Simulation summary

Q: What does DFT-r2SCAN give for the yttrium bismuth oxide YBiO3 [R-3]?
A: The O 2p electron count per atom (filled states) is 5.0 and the centroid of the occupied O 2p PDOS (E_VBM = 0) is -2.31 eV.

Q: What does DFT-r2SCAN give for Ta15Ru [Pm-3m]?
A: The Ta 5d electron count per atom (filled states) is 4.0, the normalized first moment of the occupied Ta 5d projected density of states about E_F is -1.80 eV, the Ru 4d electron count per atom (filled states) is 7.2 and the normalized first moment of the occupied Ru 4d projected density of states about E_F is -2.70 eV.

Task: estimate the r2SCAN+U result for the strontium manganese protactinium oxide Sr2MnPaO6 [I4/mmm].
Answer: O 2p electron count per atom (filled states) 4.9 and centroid of the occupied O 2p PDOS (E_VBM = 0) -3.61 eV

Task: estimate the DFT-r2SCAN result for ScFe4In [F-43m].
Answer: Sc 3d electron count per atom (filled states) 2.0, normalized first moment of the occupied Sc 3d projected density of states about E_F -1.96 eV, Fe 3d electron count per atom (filled states) 6.7, normalized first moment of the occupied Fe 3d projected density of states about E_F -2.50 eV, In 5s electron count per atom (filled states) 1.3 and normalized first moment of the occupied In 5s projected density of states about E_F -6.56 eV

Task: estimate the DFT-r2SCAN result for the lanthanum palladium phosphide LaPd2P [Cmcm].
Answer: P 3p electron count per atom (filled states) 3.6 and normalized first moment of the occupied P 3p projected density of states about E_F -4.15 eV

Q: What does DFT-r2SCAN give for TiPt12Zn3 [P4/mmm]?
A: The Ti 3d electron count per atom (filled states) is 2.8, the normalized first moment of the occupied Ti 3d projected density of states about E_F is -2.99 eV, the Pt 5d electron count per atom (filled states) is 9.0, the normalized first moment of the occupied Pt 5d projected density of states about E_F is -3.46 eV, the Zn 3d electron count per atom (filled states) is 10 and the normalized first moment of the occupied Zn 3d projected density of states about E_F is -7.06 eV.

Task: estimate the DFT-r2SCAN result for TaMnRuPt intermetallic [Pmmm].
Answer: Pt 5d electron count per atom (filled states) 8.9 and normalized first moment of the occupied Pt 5d projected density of states about E_F -4.47 eV

Q: What does r2SCAN+U give for Ca3Mn2O7 [Cmcm]?
A: The Mn 3d electron count per atom (filled states) is 4.8, the centroid of the occupied Mn 3d PDOS (E_VBM = 0) is -3.88 eV, the O 2p electron count per atom (filled states) is 5.1 and the centroid of the occupied O 2p PDOS (E_VBM = 0) is -2.11 eV.

Task: estimate the DFT-r2SCAN result for Ca2In3Sn [Pmm2].
Answer: Sn 5p electron count per atom (filled states) 3.1 and normalized first moment of the occupied Sn 5p projected density of states about E_F -2.77 eV

Q: What does DFT-r2SCAN give for the palladium tin arsenide Pd12Sn3As [P4/mmm]?
A: The As 4s electron count per atom (filled states) is 1.7, the normalized first moment of the occupied As 4s projected density of states about E_F is -11.50 eV, the As 4p electron count per atom (filled states) is 3.2 and the normalized first moment of the occupied As 4p projected density of states about E_F is -5.03 eV.

Q: What does DFT-r2SCAN give for Ho5Au2Sb [I4/mcm]?
A: The Sb 5p electron count per atom (filled states) is 3.8 and the normalized first moment of the occupied Sb 5p projected density of states about E_F is -3.07 eV.

Q: What does r2SCAN+rVV10 give for the gallium aluminum telluride GaAl2Te3 [C2/m]?
A: The Ga 4s electron count per atom (filled states) is 1.2, the centroid of the occupied Ga 4s PDOS (E_VBM = 0) is -6.48 eV, the Ga 4p electron count per atom (filled states) is 1.9, the Al 3p electron count per atom (filled states) is 1.9, the Te 5s electron count per atom (filled states) is 1.7 and the centroid of the occupied Te 5s PDOS (E_VBM = 0) is -11.08 eV.

Q: What does DFT-r2SCAN give for Ba2PoO4 [I4/mmm]?
A: The Ba 5p electron count per atom (filled states) is 5.9, the centroid of the occupied Ba 5p PDOS (E_VBM = 0) is -13.33 eV, the Po 6p electron count per atom (filled states) is 1.6, the centroid of the occupied Po 6p PDOS (E_VBM = 0) is -6.08 eV, the O 2p electron count per atom (filled states) is 5.1 and the centroid of the occupied O 2p PDOS (E_VBM = 0) is -3.72 eV.

Task: estimate the DFT-r2SCAN result for the tantalum cobalt silicide TaCoSi [Pnma].
Answer: Ta 5d electron count per atom (filled states) 4.2, normalized first moment of the occupied Ta 5d projected density of states about E_F -3.02 eV, Co 3d electron count per atom (filled states) 8.0, normalized first moment of the occupied Co 3d projected density of states about E_F -2.18 eV, Si 3p electron count per atom (filled states) 3.0 and normalized first moment of the occupied Si 3p projected density of states about E_F -4.30 eV

Q: What does DFT-r2SCAN give for the hafnium manganese nickel phosphide Hf4MnNiP2 [Pm]?
A: The Hf 5d electron count per atom (filled states) is 3.2, the normalized first moment of the occupied Hf 5d projected density of states about E_F is -2.29 eV, the Mn 3d electron count per atom (filled states) is 5.8, the normalized first moment of the occupied Mn 3d projected density of states about E_F is -2.29 eV, the Ni 3d electron count per atom (filled states) is 8.8 and the normalized first moment of the occupied Ni 3d projected density of states about E_F is -2.42 eV.

Q: What does r2SCAN+rVV10 give for SnLa4SbS2 [P2/m]?
A: The Sn 5p electron count per atom (filled states) is 2.9, the normalized first moment of the occupied Sn 5p projected density of states about E_F is -1.19 eV, the Sb 5s electron count per atom (filled states) is 1.5, the normalized first moment of the occupied Sb 5s projected density of states about E_F is -9.01 eV, the Sb 5p electron count per atom (filled states) is 3.7 and the normalized first moment of the occupied Sb 5p projected density of states about E_F is -2.19 eV.

Q: What does r2SCAN+rVV10 give for the cesium hafnium chloride Cs2HfCl8 [C2/m]?
A: The Cs 5p electron count per atom (filled states) is 6.0, the centroid of the occupied Cs 5p PDOS (E_VBM = 0) is -6.05 eV, the Hf 5d electron count per atom (filled states) is 2.4, the Cl 3p electron count per atom (filled states) is 5.4 and the centroid of the occupied Cl 3p PDOS (E_VBM = 0) is -1.50 eV.

Task: estimate the DFT-r2SCAN result for the nickel copper germanide Ni6Cu5Ge [Immm].
Answer: Ge 4p electron count per atom (filled states) 3.2 and normalized first moment of the occupied Ge 4p projected density of states about E_F -4.82 eV

Task: estimate the DFT-r2SCAN result for NiCu14Sn intermetallic [Amm2].
Answer: Sn 5p electron count per atom (filled states) 3.3 and normalized first moment of the occupied Sn 5p projected density of states about E_F -4.66 eV

Task: estimate the DFT-r2SCAN result for La3RhZn intermetallic [Fmmm].
Answer: La 5d electron count per atom (filled states) 2.4, normalized first moment of the occupied La 5d projected density of states about E_F -1.69 eV, La 4f electron count per atom (filled states) 0.2, normalized first moment of the occupied La 4f projected density of states about E_F -1.51 eV, Rh 4d electron count per atom (filled states) 8.3 and normalized first moment of the occupied Rh 4d projected density of states about E_F -2.62 eV

Task: estimate the r2SCAN+U result for the strontium cobalt niobium oxide SrCoNbO5 [C2/c].
Answer: Co 3d electron count per atom (filled states) 6.8, centroid of the occupied Co 3d PDOS (E_VBM = 0) -4.45 eV, Nb 4d electron count per atom (filled states) 2.5, centroid of the occupied Nb 4d PDOS (E_VBM = 0) -3.89 eV, O 2p electron count per atom (filled states) 5.0 and centroid of the occupied O 2p PDOS (E_VBM = 0) -2.45 eV

Task: estimate the r2SCAN+rVV10 result for Fr3TeSe [P-6].
Answer: Te 5s electron count per atom (filled states) 1.9, centroid of the occupied Te 5s PDOS (E_VBM = 0) -9.18 eV, Te 5p electron count per atom (filled states) 5.3, centroid of the occupied Te 5p PDOS (E_VBM = 0) -0.54 eV, Se 4p electron count per atom (filled states) 4.8 and centroid of the occupied Se 4p PDOS (E_VBM = 0) -1.70 eV

Task: estimate the r2SCAN+rVV10 result for ZnTe [P-3m1].
Answer: Zn 3d electron count per atom (filled states) 10, centroid of the occupied Zn 3d PDOS (E_VBM = 0) -7.14 eV, Te 5s electron count per atom (filled states) 1.9, centroid of the occupied Te 5s PDOS (E_VBM = 0) -11.09 eV, Te 5p electron count per atom (filled states) 4.9 and centroid of the occupied Te 5p PDOS (E_VBM = 0) -2.46 eV

Q: What does DFT-r2SCAN give for HfZrTiAl intermetallic [I-4m2]?
A: The Al 3p electron count per atom (filled states) is 2.4 and the normalized first moment of the occupied Al 3p projected density of states about E_F is -2.44 eV.

Q: What does r2SCAN+U give for Mn2GeO4 [Pbam]?
A: The O 2p electron count per atom (filled states) is 5.1 and the centroid of the occupied O 2p PDOS (E_VBM = 0) is -4.41 eV.

Task: estimate the r2SCAN+rVV10 result for PbCl3F4 [P-1].
Answer: Pb 6s electron count per atom (filled states) 0.9, normalized first moment of the occupied Pb 6s projected density of states about E_F -8.86 eV, Pb 6p electron count per atom (filled states) 0.7, normalized first moment of the occupied Pb 6p projected density of states about E_F -5.72 eV, Cl 3p electron count per atom (filled states) 4.8 and normalized first moment of the occupied Cl 3p projected density of states about E_F -2.34 eV

Q: What does DFT-r2SCAN give for Sc6Co5Cu [Immm]?
A: The Sc 3d electron count per atom (filled states) is 2.0, the normalized first moment of the occupied Sc 3d projected density of states about E_F is -1.80 eV, the Co 3d electron count per atom (filled states) is 7.9, the normalized first moment of the occupied Co 3d projected density of states about E_F is -1.82 eV, the Cu 3d electron count per atom (filled states) is 9.7 and the normalized first moment of the occupied Cu 3d projected density of states about E_F is -3.49 eV.

Q: What does DFT-r2SCAN give for Y8NTe4S3 [R-3m]?
A: The Y 4d electron count per atom (filled states) is 1.9, the normalized first moment of the occupied Y 4d projected density of states about E_F is -3.09 eV, the N 2p electron count per atom (filled states) is 4.1, the normalized first moment of the occupied N 2p projected density of states about E_F is -4.00 eV, the Te 5s electron count per atom (filled states) is 1.6 and the normalized first moment of the occupied Te 5s projected density of states about E_F is -12.36 eV.

Q: What does DFT-r2SCAN give for Y2RuIrIn [Imm2]?
A: The In 5s electron count per atom (filled states) is 1.2, the normalized first moment of the occupied In 5s projected density of states about E_F is -6.31 eV, the In 5p electron count per atom (filled states) is 2.2 and the normalized first moment of the occupied In 5p projected density of states about E_F is -2.75 eV.

Task: estimate the DFT-r2SCAN result for CoBaOS [Cmcm].
Answer: S 3p electron count per atom (filled states) 5.1 and centroid of the occupied S 3p PDOS (E_VBM = 0) -2.96 eV

Q: What does DFT-r2SCAN give for RhPt3Bi4 [P2/m]?
A: The Rh 4d electron count per atom (filled states) is 8.5, the normalized first moment of the occupied Rh 4d projected density of states about E_F is -2.23 eV, the Pt 5d electron count per atom (filled states) is 9.1, the normalized first moment of the occupied Pt 5d projected density of states about E_F is -3.38 eV, the Bi 6s electron count per atom (filled states) is 1.8 and the normalized first moment of the occupied Bi 6s projected density of states about E_F is -11.21 eV.

Q: What does r2SCAN+rVV10 give for the potassium calcium mercury chloride K2CaHgCl6 [R3]?
A: The K 3p electron count per atom (filled states) is 6.0, the centroid of the occupied K 3p PDOS (E_VBM = 0) is -11.37 eV, the Hg 5d electron count per atom (filled states) is 10, the centroid of the occupied Hg 5d PDOS (E_VBM = 0) is -4.92 eV, the Cl 3p electron count per atom (filled states) is 5.7 and the centroid of the occupied Cl 3p PDOS (E_VBM = 0) is -1.20 eV.